## NiZn5As4 (space group No. 111)
DFT (r2SCAN) results
mass density: 5.97 g cm⁻³
E_compound − E_competing phases: 120 meV/atom
energy of cohesion: 2.46 eV/atom
DOS at E_F: 0.21 per eV per atom

## GeAs (space group No. 36)
DFT (r2SCAN) results
magnetic moment per atom: 0.00 μB per atom

## PbZn3S4 (space group I-42m)
r2SCAN+rVV10 results
mass density: 4.90 g cm⁻³
E_compound − E_competing phases: 149 meV/atom
energy of cohesion: 3.31 eV/atom

## Mg5Ta4O15 (space group No. 143)
DFT (r2SCAN) results
volume: 10.9 Å³/atom

## LiCdAl3As4 (space group No. 215)
r2SCAN+rVV10 results
mass density: 4.19 g cm⁻³
E_compound − E_competing phases: 58 meV/atom
energy of cohesion: 3.47 eV/atom

## Cu3TiO4 (space group No. 2)
r2SCAN+U results
magnetic moment per atom: 0.00 μB per atom

## Zr3Nb8C7 (space group No. 164)
DFT (r2SCAN) results
magnetic moment per atom: 0.00 μB per atom

## BaSnS3 (space group No. 62)
hybrid DFT (HSE06) results
calculated smallest direct band-gap energy E_g,dir: 1.93 eV
calculated SOC-corrected band gap: 1.68 eV

## NaBeAsO4 (space group No. 82), (101) surface
DFT (r2SCAN) results
surface energy γ: 0.70 J/m^2

## Sn2PBr (space group R-3m)
r2SCAN+rVV10 results
shear modulus μ: 20 GPa
modulus of elasticity in tension: 53 GPa

## Na2ZnGeO4 (space group No. 33)
DFT (r2SCAN) results
compression modulus: 74 GPa

## Zn2Ge2Te5 (space group No. 164), (0001) surface
r2SCAN+rVV10 results
work function φ: 5.99 eV

## KLiFe2Si4O12 (space group No. 12)
r2SCAN+U results
E_compound − E_competing phases: 18 meV/atom

## BaI2 (space group No. 136)
the Bethe-Salpeter equation (on r2SCAN's bands) results
lowest singlet exciton binding energy from the Bethe–Salpeter equation: 0.966 eV
energy separation from S_1 to the first bright excitonic state: 177 meV
energy difference ΔE between the first non-dark singlet state and the lowest singlet state: 177 meV
total oscillator strength density of the lowest-lying bright exciton: 0.12 per nm³
oscillator strength of the first bright exciton along its strongest polarization direction: 0.2 per nm³
E(S_1) − E(T_1): 57.3 meV

## TiMnFe4Si2 (space group No. 166)
DFT (r2SCAN) results
mass density: 7.23 g cm⁻³
E_compound − E_competing phases: 55 meV/atom
energy of cohesion: 4.83 eV/atom
DOS at E_F: 0.36 per eV per atom

## ZrPtSn (space group No. 216)
DFT (r2SCAN) results
heat of formation: -1.15 eV/atom